formula	functional	remark	ΔE for moving the solute from its most stable bulk Cu site to the segregation site (negative = downhill) [eV]
C grain-boundary diffusion in fcc Cu along the Σ5 (210)[001] symmetric tilt boundary	r²SCAN	this method missed its lab check	-0.82